cubic Laves phase PuNi$_2$ [Fd$\bar{3}$m]
functional: r2SCAN
net magnetization: 0.0 μB per atom

beta-TiFeH(101) surface [Pmma], terminated by half a layer of H over Fe
functional: r2SCAN
outward relaxation of surface H atoms relative to the slab center: -0.15 angstrom

tetragonal Ga$_2$AlSb$_3$ [I$\bar{4}$m2], Sb vacancy, 2c site (0, 0.5, 0.25), most favorable growth conditions for this defect
functional: r²SCAN+rVV10 with HSE06 band edges
remark: further charges may be stable
ΔE$_f$(q = +1) with the Fermi energy at the VBM: 2.52 eV
ΔE$_f$(q = 0) with the Fermi energy at the VBM: 2.82 eV
ΔE$_f$(q = -1) with the Fermi energy at the VBM: 3.13 eV
ΔE$_f$(q = -2) with the Fermi energy at the VBM: 4.11 eV
ΔE$_f$(q = -3) with the Fermi energy at the VBM: 4.97 eV

tetragonal BaZnPF [P4/nmm], O on the F site, under the most favorable growth conditions for the defect
functional: r²SCAN with HSE06 band edges
ΔE$_f$(q = 0) with the Fermi energy at the VBM: 1.85 eV
ΔE$_f$(q = -1) with the Fermi energy at the VBM: 1.90 eV

y-Y$_2$Si$_2$O$_7$
functional: r2SCAN
nearest-neighbour Si–O distance: 1.61 angstrom
nearest-neighbour Y–O distance: 2.21 angstrom

rhombohedral Pb$_2$ZrTiO$_6$ [R3m], Ru on the Ti site
functional: r²SCAN with HSE06 band edges
emission bandwidth at 300 K for electron capture by a center of charge +1: 0.55 eV

monoclinic C$_{18}$H$_{32}$CdN$_6$O$_8$ [C2], O vacancy, 4c site (0.04, 0.62, 0.17)
functional: DD-RSH-CAM
charge-state transition level (2+/1+) referenced to the VBM: 2.03 eV
charge-state transition level (2+/1+) under the CBM: 7.06 eV
charge-state transition level (1+/0) referenced to the VBM: 3.78 eV
charge-state transition level (1+/0) under the CBM: 5.30 eV
charge-state transition level (0/1-) referenced to the VBM: 7.82 eV
charge-state transition level (0/1-) under the CBM: 1.27 eV

monoclinic Ca$_3$Al$_2$P$_4$ [C2/c], Ca vacancy, site (0.12, 0.37, 0.97), multiplicity 8, Wyckoff letter f
functional: r²SCAN with HSE06 band edges
charge-state transition level (1-/2-) referenced to the VBM: 0.16 eV
charge-state transition level (1-/2-) under the CBM: 1.77 eV